Computed values

Within DFT-HSE06, CuC₆O₂NH₄ (Fdd2) is found to have a theoretical Eg (direct) of 2.20 eV.
Within DFT-HSE06, SrCu2Se2 (Pnma) is found to have a theoretical Eg (direct) of 1.52 eV and a theoretical band gap including spin-orbit coupling of 1.48 eV.